Calculations on Zr3Si4C7 (space group R3m) with r2SCAN yield an enthalpy of formation of -0.15 eV atom⁻¹. Calculations on Zr6AlGaP (space group P-6, no. 174) with r²SCAN+D3(BJ) yield an enthalpy of formation of -0.75 eV atom⁻¹. With MS2, we obtain for Cu2ZnSiS2Se2 (space group Fmm2) (remark: doubtful: it includes the strain energy of another functional's geometry) an enthalpy of formation of -0.41 eV atom⁻¹. Calculations on Ac2HfN2S2 (space group I4/mmm) with SevenNet-0 (machine-learned potential) yield an enthalpy of formation of -1.96 eV atom⁻¹. Calculations on BaAuRhP2 (space group I-4m2, no. 119) with optB88-vdW yield an enthalpy of formation of -0.62 eV atom⁻¹. With PBEsol, we obtain for CoNi4Ru2Si4 (space group P3m1, no. 156) an enthalpy of formation of -0.42 eV atom⁻¹. Calculations on Ca5In (space group C2/m) with LDA (remark: doubtful: it includes the strain energy of another functional's geometry) yield an enthalpy of formation of -0.15 eV atom⁻¹. With r2SCAN, we obtain for Hf2Mn3Ga (space group R-3m, no. 166) an enthalpy of formation of -0.12 eV atom⁻¹. Calculations on AgCu3In (space group P-1, no. 2) with PET-OMat-S (machine-learned potential) yield an enthalpy of formation of 0.04 eV atom⁻¹. Calculations on TaCr2AlC2 (space group P6_3/mmc, no. 194) with r²SCAN+rVV10 yield an enthalpy of formation of -0.36 eV atom⁻¹. Calculations on Bi2S2Te (space group R3m) with r²SCAN+D3(BJ) yield an enthalpy of formation of -0.41 eV atom⁻¹. With r2SCAN, we obtain for Ba4NiNbO8 (space group Cmmm, no. 65) an enthalpy of formation of -2.79 eV atom⁻¹.